DFT results

When Al2InO6Ti (Pna2_1, No. 33) is calculated with r²SCAN+U, the calculated E_g (direct) is 1.56 eV.